Computed values

Q: What does TM give for Ba3 Bi2 O9 Sc1 [#164]?
A: The density of electronic states g(E) within roughly 0.4 eV on either side of the Fermi level is 0.103 states/eV per atom.